First-principles data

Pb2HfRuO6 (I4/m, no. 87) by PBEsol → magnetic moment 0.20 μB/atom
(110) Nb$_{2}$W$_{6}$Mo$_{3}$ surface (C2/m, no. 12), 4.4 Å thick film by PBEsol → surface energy 3.30 J/m2
MgMn$_{2}$Cl$_{6}$ (C2/m, no. 12), 2D sheet, 1-layer by LDA (remark: not the ground state) → largest spin moment on one atom 4.781 μB
Cd$_{2}$Zn$_{3}$SSe$_{4}$ (C2, no. 5) by HSE06 → lattice constant a 12.99 Å, lattice constant b 5.833 Å, lattice constant c 9.153 Å
Pb$_{2}$CdI$_{6}$ (P$\bar{3}$1m, no. 162), 2D sheet, 1-layer by r2SCAN+rVV10 → electron affinity 3.66 eV
CdZnTe$_{2}$ (P$\bar{4}$m2, no. 115), Hg substituting for Zn, 1/8 substitution by HSE06 → theoretical widest gap near the Fermi level 1.590 eV, theoretical gap between filled and empty levels 1.590 eV
(100) CaNi$_{3}$Sb$_{2}$ surface (C2/m, no. 12), 21.3 Å thick film by r2SCAN → mean distance to the nearest neighbour 2.534 Å, distance between the film's outermost nuclei 20.37 Å, shortest distance between two atoms 2.310 Å
RhNi$_{4}$ (I4/m, no. 87) by PBEsol+SOC → density of states within about 0.2 eV of the Fermi level 1.444 states/eV per atom, largest spin moment on one atom 0.724 μB, largest orbital moment on one atom, in size 0.047 μB
TiAu$_{4}$ (C2/m, no. 12), Pb substituting for Ti, 1/6 substitution by LDA (remark: doubtful: it includes the strain energy of another functional's geometry) → substitution energy 2.32 eV
Hf3Zr2N4 (C2/m) by PBEsol → density of states within about 0.2 eV of the Fermi level 0.378 states/eV per atom
AuCu3-type YPd$_{3}$, neutral Pd vacancy, 32-atom host supercell by LDA → density of states within about 0.4 eV of the Fermi level 0.543 states/eV per atom
ZrVSi$_{2}$O$_{7}$ (C2, no. 5), neutral interstitial H, vs. pure elements, 33 atoms/cell by PBEsol → formation energy 0.66 eV
indium disilicate (C2/m, no. 12), W substituting for Si, 1/6 substitution by r2SCAN → theoretical widest gap near the Fermi level 3.178 eV, theoretical gap between filled and empty levels 0.000 eV
Pd$_{8}$AgTe$_{2}$ (C2/m, no. 12) by HSE06 (remark: doubtful: it includes the strain energy of another functional's geometry) → formation energy -0.35 eV/atom
LaPd2GaGe (P4/nmm) by r2SCAN → lattice constant a 4.345 Å, lattice constant c 10.32 Å, density 8.423 g/cm³, mean distance to the nearest neighbour 2.678 Å, shortest distance between two atoms 2.487 Å
SSe4Sn2TeZr (Cm, no. 8) by PBEsol → density of states within about 0.4 eV of the Fermi level 0.202 states/eV per atom